First-principles data

We ran DFT-PBEsol on the Y-Au-Ga compound YAu2Ga2 (I4/mmm) and found that its ρλ product along [001] is 17.31 10⁻¹⁶ Ω m².
When Sr2YS3 (P-3m1) (on the lattice of Ca2YS3) is calculated with DFT (r2SCAN), the ρλ product along [001] is 106.3 10⁻¹⁶ Ω m².